First-principles data

At the optB86b-vdW level, Hf(SO4)2 (space group P-3m1) shows a heat of formation of -1.97 eV/atom.
According to r2SCAN+rVV10, GaSeCl (space group #156) has a heat of formation of -1.03 eV/atom.
At the r2SCAN+rVV10 level, TaLiO2 (space group #166) shows a heat of formation of -2.37 eV/atom.
At the HSE06 level, MgSnN2 (space group P-4m2) shows a heat of formation of -0.33 eV/atom.
At the r²SCAN level, SiTe2 (space group I-42d) shows a heat of formation of -0.10 eV/atom.
At the r²SCAN level, NiCo8 (space group #139) shows a heat of formation of 0.01 eV/atom.
At the vdW-DF3-opt2 level, GeTe2O8 (space group #12) shows a heat of formation of -0.96 eV/atom.
At the r²SCAN level, WTa3N4 (space group #187) shows a heat of formation of -1.05 eV/atom.